Crystal, Symmetry, System, Method, Remark, Result
CaPdBi, -, "(100) film, about 11 Å thick (on the ordered crystal's own axes), with In for the outermost Bi", hybrid DFT (HSE06), -, work function 3.80 eV
Pt2Cu3Al2, R3m, -, PET-OMAD-S (machine-learned potential), without LO-TO splitting, highest zone-center phonon 342 cm⁻¹
Na2LaO6I, R-3, "Cl substituting for O, 1 in 18", DFT (PBEsol), -, substitution energy 1.16 eV
TiTaIr2, P4/mmm, "neutral Ti vacancy, 32-atom cell, from the pure elements", DFT (r2SCAN), -, formation energy 2.41 eV
K2TeCl4I2, I4/mmm, -, SevenNet-l3i5 (machine-learned potential), -, volume 36.0 Å³ per atom
L12 Cu3Pd, Pm-3m, "Mg dopant on a Pd site (MgPd), 1/8 substitution", DFT-LDA, doubtful: it includes the strain energy of another functional's geometry, substitution energy -0.02 eV
TaZr3Se8, C2/m, "two-dimensional (2D) nanosheet, 1-layer", rVV10, -, work function 5.18 eV
TaNbRh6, P4/mmm, -, MS1, -, density of states within about 0.4 eV of the Fermi level 0.480 states/eV per atom; energy of mixing from TaRh3 and NbRh3 in the Pm-3m structure 0.277 meV/atom
WO2F2, -, sheet, DFT (PBEsol), -, work function 8.96 eV
Ga2Au2Y(100) slab, P4/nmm, thickness t = 6.4 Å, HISS, -, computed band gap 0.00 eV
Cu4Ni4Pt(100) slab, I4/mmm, thickness t = 3.8 Å, DFT (PBEsol), -, density of states within about 0.2 eV of the Fermi level 0.966 states/eV per atom; largest spin moment on one atom 0.732 μB
InSrP(100) slab, Pnma, thickness t = 7.4 Å, hybrid DFT (HSE06), -, computed band gap 0.00 eV
Ir2TaScCa(100) slab, I-4m2, thickness t = 6.5 Å, DFT (PBEsol), -, work function 3.84 eV
ordered Sn0.25Ge0.75O2, P2/m, "Se dopant on an O site (SeO) (site 3 of 4), 1/32 substitution", MACE-MPA-0+D3(BJ) (machine-learned potential), -, substitution energy 5.47 eV
ordered MgS0.2Se0.8, Immm, -, PET-OMat-S (machine-learned potential), -, shear modulus (Hill average) 42.14 GPa; Young's modulus (Hill average) 103.5 GPa; Poisson's ratio (Hill average) 0.228; longitudinal speed of sound in a polycrystal 5.575 km/s; transverse speed of sound in a polycrystal 3.311 km/s; elastic Debye temperature 400.3 K
W5Nb2(10-11) slab, R-3m, thickness t = 7.6 Å, hybrid DFT (HSE06), -, density of states within about 0.2 eV of the Fermi level 0.595 states/eV per atom
NbFe, Pm-3m, -, HISS, -, magnetic moment 0.56 μB per atom
Ta3Ti3C4Si2, P-3m1, "neutral C vacancy defect (VC) (site 2 of 2), 48-site supercell", DFT (r2SCAN), -, mean outward shift of the defect site's first shell of neighbours 0.043 Å; largest shift of a host atom 0.046 Å
In2PdZr(010) slab, Cmcm, thickness t = 10.4 Å, DFT (PBEsol), -, work function 3.96 eV
Y2GeCl2, R-3m, "neutral interstitial H atom (H_{i}), 35-atom supercell, referenced to the pure elements", rVV10, -, formation energy 0.32 eV
BiAuPd4Mg2, R-3m, -, hybrid DFT (HSE06), -, computed band gap 0.00 eV
RhRuBaP2, I-4m2, -, r²SCAN+SOC, -, density of states within about 0.4 eV of the Fermi level 0.360 states/eV per atom
AlTi, P3m1, -, MS-B86bl, -, density of states within about 0.4 eV of the Fermi level 0.847 states/eV per atom
Cu4LuYO8, I-4, -, hybrid DFT (HSE06), -, largest spin moment on one atom 0.458 μB
VAu6Cu, Pmmm, -, PBEsol+DMFT, -, largest lasting moment of a d shell in the paramagnet 3.221 μB; largest instantaneous moment of a d shell 3.404 μB
Pd3MgSr2Ge4, P-4m2, "neutral Ge vacancy defect (VGe) (site 1 of 3), 30-site supercell", DFT (r2SCAN), -, density of states within about 0.4 eV of the Fermi level 0.477 states/eV per atom
Al4Pt3Pd3Ca2, Cmmm, -, DFT (PBEsol), -, elastic Debye temperature 357.4 K
Fe2SrPAs, I4mm, "neutral Sr vacancy defect (VSr), 25-site supercell", DFT (PBEsol), -, density of states within about 0.4 eV of the Fermi level 0.760 states/eV per atom
Cu2RhMg3, P4/mmm, -, r²SCAN+SOC, -, density of states within about 0.2 eV of the Fermi level 0.318 states/eV per atom
Mo2WSe4Te2, -, "Bi dopant on a Se site (BiSe) (site 2 of 4) in a sheet, 1/12 substitution", hybrid DFT (HSE06), -, computed widest gap near the Fermi level 1.012 eV; computed gap between filled and empty levels 0.560 eV; net spin moment of the cell 1 μB; largest spin moment on one atom 0.334 μB
Sn4In2NiSc2, Cmmm, -, hybrid DFT (HSE06), -, density of states within about 0.2 eV of the Fermi level 0.447 states/eV per atom
Sn2Ni3Au2, R-3m, -, HSE12s, -, density of states within about 0.2 eV of the Fermi level 0.331 states/eV per atom